tetragonal CaNi<sub>2</sub>O<sub>4</sub>Sr [I4/mmm]; PET-OMat-S (machine-learned potential); second-order elastic constant C<sub>44</sub>: 44.24 GPa; Poisson's ratio (Voigt–Reuss–Hill average): 0.227; longitudinal sound velocity v<sub>l</sub> (polycrystalline): 6.124 km/s; transverse elastic wave velocity in the polycrystal: 3.640 km/s; θ<sub>D</sub>^el: 512.6 K
B5AlSb3As3 [P3m1]; DFT (PBEsol); density of states within about 0.4 eV of the Fermi energy: 0.207 states/eV per atom